bare, unpassivated (-111) surface of the monoclinic polymorph of HfO<sub>2</sub>, F atom (bonded to Mo; F-Mo 1.84 Å) of intact adsorbed MoF6, surface coverage 0.76 nm⁻² by PBEsol ΔSCF on r2SCAN+rVV10 geometries (remark: its lab check passed, but had no case like this; at best metastable, as a reacted form is lower; less sure, as electrons probably drifted into a level that the hole pulls down) → core-level F 1s binding energy (from the vacuum level of the adsorbate-free surface, calibrated to one measured line) 690.33 eV
amorphous indium zinc oxide with an atomic In:Zn ratio of 5:1, O atom (bonded to 2 In and 2 Zn at 2.00 to 2.17 Å), quenched sample no. 2, free of defects by LAK on r2SCAN geometries (remark: such values missed their lab check; a learned potential made the glass) → quadrupole coupling C_Q of ¹⁷O -1.72 MHz
shorted metal-ferroelectric-metal structure of Pca2_1 Hf<sub>0.5</sub>Zr<sub>0.5</sub>O<sub>2</sub>(111) with Ru(0001) as top and bottom electrodes, 6 cation planes thick, ordered alloy, hcp Ru strained to fit the film, abrupt single-domain model, polarization counted from cubic fluorite, with 1/2 O removed and 1/2 F added for each outermost cation at its top interface, polarized away from the top interface by PBEsol with a finer k-mesh on r2SCAN+rVV10 geometries (remark: the same calculation in HSE06 missed its lab check) → electron barrier (interface that the polarization points away from) 1.35 eV, electron barrier (interface that the polarization points toward) 1.75 eV, hole barrier (interface that the polarization points away from) 2.66 eV, hole barrier (interface that the polarization points toward) 2.25 eV
the gas-phase reaction CF3I → CF2I + F by ωB97M-V//PBE0-D3(BJ) → bond dissociation enthalpy at 298 K 502.6 kJ/mol, Gibbs energy of reaction at 298 K and 1 bar 455 kJ/mol, Gibbs energy of reaction at 500 K and 1 bar 423 kJ/mol, Gibbs energy of reaction at 700 K and 1 bar 390 kJ/mol
cubic Ru<sub>9</sub>Zn<sub>7</sub>Sb<sub>8</sub> [#225], r2SCAN lattice parameters and atomic positions by HSE06 + Boltzmann transport with a constant mean free path (remark: the same calculation in r2SCAN missed its lab check; the mean Hall coefficient's sign depends on the scattering that is assumed) → apparent carrier density from the size of the mean Hall coefficient at 295 K 2.23 ×10²² cm⁻³, Hall mobility at 295 K per nm of mean free path 0.652 cm²/(V s)
amorphous InGaZnO4, In atom (bonded to 5 O; 2.75 Å from the defect) at interstitial H (charge -1; as H on metal; nearest metals In at 1.8 Å, Zn at 2.0 Å, In at 2.2 Å, In at 2.7 Å and Zn at 2.8 Å) by LAK on r2SCAN geometries (remark: such values missed their lab check, which had only other elements; a learned potential made the glass; usually not the lowest form at this charge) → quadrupole coupling C_Q of ¹¹⁵In 276 MHz
In in place of one Ni atom 4.4 Å below the Ni-terminated δ-Ni2Si(100) surface, axes b < a < c by BEEF-vdW on rescaled rev-vdW-DF2 geometries (remark: the same calculation in rev-vdW-DF2 missed its lab check on pure metals; the clean slab may be magnetic) → substitution energy (In taken from gaseous InH3 minus 3/2 H2, Ni returned to ferromagnetic solid Ni) 0.64 eV
CH<sub>3</sub>C(O)NCH<sub>2</sub>* + O* → CH<sub>3</sub>C(O)NCH* + OH* on Ru(0001) by optB88-vdW//rev-vdW-DF2 (remark: not checked against measurements) → reaction energy (each species adsorbed separately) 0.76 eV
MoO<sub>2</sub>Cl<sub>2</sub>* + B* → MoO<sub>2</sub>Cl* + BCl* on Mo(111) by harmonic transition-state theory on RPBE//rev-vdW-DF2 (remark: the barrier may be too low, as DFT didn't follow the whole path) → log10 of the forward rate constant in s⁻¹ (200 °C, per site at unit coverages) 4.3, log10 of the forward rate constant in s⁻¹ (300 °C, per site at unit coverages) 5.8, log10 of the forward rate constant in s⁻¹ (400 °C, per site at unit coverages) 6.8, log10 of the backward rate constant in s⁻¹ (300 °C, per site at unit coverages) 6.2
a-SiO<sub>2</sub> surface at a coverage of 4.1 OH/nm², band of the Si-O stretch of OH bonded to Si (mixed with the motion of the slab's own bonds; the lower in wavenumber of 2 such; 2 modes per cell) at the reacting site before the step O-H* + O-HfCl3* → (O)2HfCl2* + HCl (earlier: HfCl4 binds at O-H and loses Cl as HCl), slab model with a cell area of 1.5 nm² by GGA-PBEsol (remark: one small patch, and a learned potential made the glass) → mean length of the stretching bonds 1.617 Å
O vacancy with added 2 H near the interface of HfO2 on Si(001), 0.3 Å into the amorphous HfO2 from interface 1, the upper (001) face of Si against HfO2 by HISS (remark: one site in one model; the passivant doesn't stay bonded at the defect; its depth differs with its charge; the same calculation in HSE06 missed its lab check) → transition level above valence band of Si (+4/+2) 0.01 eV, transition level above valence band of Si (+2/0) 0.85 eV
Ta (110), bare, reaction HfCl4 → HfCl2* + Cl* + Cl* (in which further bonds part too), 1.23 nm² slab cell, gas phase at 10 Pa by transition-state theory on r2SCAN+rVV10 (remark: this method missed its lab check on sticking probabilities; a higher saddle may lie on the way; other bonds change too) → log10 of the net rate per site in s⁻¹, ignoring competing reactions (150 °C) 4.2, log10 of the net rate per site in s⁻¹, ignoring competing reactions (250 °C) 4.1, log10 of the net rate per site in s⁻¹, ignoring competing reactions (350 °C) 4.0, log10 of the net rate per site in s⁻¹, ignoring competing reactions (450 °C) 3.8
initially bare Cu(111), after adding 9.1 Cl per nm², one impact of a neutral 50 eV Ar atom, incident along the normal, aimed at a point 0.1 Å from the middle of the widest gap between the top atoms, on a line that passes 0.09 Å from Cu 0.5 Å below the top and 1.39 Å from Cu 2.5 Å below the top, slab at 0 K, depths below the host's highest atom, negative above it by r2SCAN molecular dynamics (remark: the pseudopotentials make the closest collision's repulsion too high; one trajectory, not a mean) → kinetic energy of the projectile (at 31.4 fs) 4.19 eV, kinetic energy of the projectile (at 45.6 fs) 4.73 eV, kinetic energy of the projectile (at 59.4 fs) 4.90 eV, kinetic energy of the projectile (at 72.6 fs) 5.11 eV, kinetic energy of the projectile (at 85.7 fs) 5.22 eV, kinetic energy of the projectile (at 98.6 fs) 5.23 eV
wet-etch step in which aqueous H<sub>3</sub>O⁺ breaks the Si-F bond of Si(SiH<sub>3</sub>)<sub>3</sub>-F (a model cluster for silicon previously etched with a halogen) by acid hydrolysis, 1 further explicit water, etchant at 1 mol/L, direct path with no adduct by ωB97M-V/C-PCM//B3LYP-D4 (remark: this method missed its lab check; with so few waters the separated reactants lie too high, so the etchant seems too reactive) → Gibbs energy of the reactant complex relative to the separated reactants (25 °C) 37.7 kJ/mol, Gibbs energy of the product complex relative to the separated reactants (25 °C) 83.9 kJ/mol
Fe-doped m-HfO<sub>2</sub> (P21/c), 12.5 cat% Fe, with 3.12% compensating O vacancies, zero external stress, random alloy modelled by one Hf<sub>28</sub>Fe<sub>4</sub>O<sub>62</sub> SQS by r²SCAN (remark: not checked against measurements) → energy relative to the polar Pca21 phase -58.1 meV per formula unit
Si dangling bond back-bonded to one Ge, one O and one Si near the interface of HfO<sub>2</sub>/SiO<sub>2</sub> on Si<sub>0.5</sub>Ge<sub>0.5</sub>(001) pseudomorphically strained to Si, depth 0.6 Å in Si<sub>0.5</sub>Ge<sub>0.5</sub> from interface 1, upper Si<sub>0.5</sub>Ge<sub>0.5</sub>(001)/SiO<sub>2</sub> interface by HSE (remark: one site in one model; shallow levels aren't counted) → stable charge across the gap of Si0.5Ge0.5 0.00 e